{"formula": "tetragonal Hg₂GeSiP₄", "sg": "I4̄", "xc": "r2SCAN", "strongest infrared line [cm-1]": 456, "strongest infrared line's intensity [km/mol]": 1019, "total infrared intensity [km/mol]": 2980, "highest polar longitudinal frequency [cm-1]": 472}
{"formula": "tetragonal FeCuSe₂", "sg": "P4̄2m", "xc": "r2SCAN and PBEsol+U", "strongest infrared line [cm-1]": 248, "strongest infrared line's intensity [km/mol]": 394, "total infrared intensity [km/mol]": 560, "highest polar longitudinal frequency [cm-1]": 265}
{"formula": "monoclinic SrMo₃O₁₄P₂", "sg": "P2₁/m", "xc": "r2SCAN+U and HSE06", "strongest infrared line [cm-1]": 977, "strongest infrared line's intensity [km/mol]": 3218, "total infrared intensity [km/mol]": 20841, "highest polar longitudinal frequency [cm-1]": 1219}
{"formula": "trigonal TaCaSbO₆", "sg": "P3̄1c", "xc": "r2SCAN", "strongest infrared line [cm-1]": 465, "strongest infrared line's intensity [km/mol]": 3102, "total infrared intensity [km/mol]": 7748, "highest polar longitudinal frequency [cm-1]": 715}
{"formula": "rhombohedral Y₆SeO₁₂", "sg": "R3̄", "xc": "r2SCAN", "strongest infrared line [cm-1]": 411, "strongest infrared line's intensity [km/mol]": 6407, "total infrared intensity [km/mol]": 16081, "highest polar longitudinal frequency [cm-1]": 664}
{"formula": "orthorhombic YBO₂Te", "sg": "Cmc2₁", "xc": "r2SCAN", "strongest infrared line [cm-1]": 1452, "strongest infrared line's intensity [km/mol]": 2527, "total infrared intensity [km/mol]": 4928, "highest polar longitudinal frequency [cm-1]": 1566}
{"formula": "cubic Al₃GaP₄", "sg": "P4̄3m", "xc": "r2SCAN", "strongest infrared line [cm-1]": 439, "strongest infrared line's intensity [km/mol]": 3308, "total infrared intensity [km/mol]": 3703, "highest polar longitudinal frequency [cm-1]": 488}
{"formula": "rhombohedral MgTi₄P₆O₂₄", "sg": "R3̄", "xc": "r2SCAN", "strongest infrared line [cm-1]": 941, "strongest infrared line's intensity [km/mol]": 11068, "total infrared intensity [km/mol]": 53343, "highest polar longitudinal frequency [cm-1]": 1289}